Calculated properties

Mo3NbZr2N6 in P312, hafnium at the zirconium position (site 1 of 2), substituted fraction x = 1/6 by r2SCAN => unit-cell parameter a 5.094 Å, lattice parameter c 5.793 Å, average of the 6 shortest interatomic distances from the doping site 2.232 Å, relative change in volume per atom -0.228 %
PtRh in I4_1/amd, (1 1 0) facet, 5.4 Å thick film by r²SCAN+SOC => surface energy 2.4 J/m2